Computed values

Q: What does DFT (PBEsol) give for CuNiIr [I4mm, tetragonal] (at 2.5 GPa)?
A: The volume is 11.9 Å³ per atom.

Task: estimate the DFT (PBEsol) result for PdKRbBrCl₃ [Pm, monoclinic].
Answer: volume 31.1 Å³ per atom

Q: What does DFT (PBEsol) give for Nb₂LiNaO₄ [P3̄m1, trigonal] (periodic 1/1 multilayer)?
A: The volume is 10.1 Å³ per atom.

Q: What does SG4 give for In₄NPSb₂ [I4̄, tetragonal]?
A: The volume is 26.1 Å³ per atom.